Computed values

atomic nitrogen adsorbed as a layer on Ir(111), 1.03 nm² cell by r²SCAN+rVV10//rev-vdW-DF2 => E_f per adsorbate at 13.6 nm⁻² (average, referenced to N2(g)) 0.65 eV, E_f per adsorbate at 15.5 nm⁻² (average, referenced to N2(g)) 0.79 eV
layer of adsorbed CH3C on silicon-terminated Mo3Si (110), 1.35 nm² cell by r²SCAN+rVV10//rev-vdW-DF2 (remark: not checked against measurements) => ΔE_f per adsorbate at 9.6 nm^-2 vs. CH4(g) and H2(g), mean 2.50 eV, ΔE_f per adsorbate at 10.3 nm^-2 vs. CH4(g) and H2(g), mean 2.65 eV, ΔE_f per adsorbate at 11.8 nm^-2 vs. CH4(g) and H2(g), mean 2.92 eV
layer of adsorbed (CH3)3CN on silicon-terminated Mo5Si3 (110), 1.01 nm² cell by RPBE//rev-vdW-DF2 (remark: not checked against measurements; the surface itself rearranges; at best metastable in rev-vdW-DF2; a forced packing, past saturation) => integral formation energy per adsorbate at 6.0 nm⁻² coverage, vs. CH4(g), NH3(g) and H2(g) 6.53 eV
adlayer of dmpd on Ru(10-11), 0.93 nm² cell, dmpd: 2,4-dimethylpentadienyl by optB88-vdW//rev-vdW-DF2 (remark: not checked against measurements) => ΔE_f per adsorbate at 1.1 nm^-2 vs. CH4(g) and H2(g), mean 3.89 eV, ΔE_f per adsorbate at 2.2 nm^-2 vs. CH4(g) and H2(g), mean 4.40 eV
surface-bound BH on the (111) facet of platinum, 1.29 nm² cell by rev-vdW-DF2 (remark: the surface itself rearranges) => ΔE_f per adsorbate at 17.1 nm^-2 vs. BH3(g) and H2(g), mean -1.53 eV
(CH3)3CN* adlayer on β-Mo2N(001) (Mo/N termination), 1.62 nm² cell by rev-vdW-DF2 (remark: not checked against measurements) => integral formation energy per adsorbate at 0.6 nm⁻² coverage, vs. CH4(g), NH3(g) and H2(g) 1.35 eV, integral formation energy per adsorbate at 1.2 nm⁻² coverage, vs. CH4(g), NH3(g) and H2(g) 1.36 eV, integral formation energy per adsorbate at 1.9 nm⁻² coverage, vs. CH4(g), NH3(g) and H2(g) 1.39 eV, integral formation energy per adsorbate at 2.5 nm⁻² coverage, vs. CH4(g), NH3(g) and H2(g) 1.62 eV, integral formation energy per adsorbate at 3.1 nm⁻² coverage, vs. CH4(g), NH3(g) and H2(g) 1.77 eV, integral formation energy per adsorbate at 3.7 nm⁻² coverage, vs. CH4(g), NH3(g) and H2(g) 1.86 eV
Cp-covered Si-terminated NbSi2(10-12), 2.05 nm² cell by optB88-vdW//rev-vdW-DF2 (remark: not checked against measurements) => ΔE_f per adsorbate at 3.9 nm^-2 vs. CH4(g) and H2(g), mean 5.42 eV, ΔE_f per adsorbate at 4.4 nm^-2 vs. CH4(g) and H2(g), mean 5.59 eV, ΔE_f per adsorbate at 5.9 nm^-2 vs. CH4(g) and H2(g), mean 6.00 eV
adlayer of MeCp on Si-terminated ZrSi2(021) (axes c < a < b), 0.92 nm² cell by RPBE//rev-vdW-DF2 (remark: not checked against measurements) => ΔE_f per adsorbate at 1.1 nm^-2 vs. CH4(g) and H2(g), mean 7.21 eV, ΔE_f per adsorbate at 2.2 nm^-2 vs. CH4(g) and H2(g), mean 7.47 eV, ΔE_f per adsorbate at 3.3 nm^-2 vs. CH4(g) and H2(g), mean 7.68 eV, ΔE_f per adsorbate at 4.4 nm^-2 vs. CH4(g) and H2(g), mean 7.99 eV, ΔE_f per adsorbate at 5.5 nm^-2 vs. CH4(g) and H2(g), mean 8.55 eV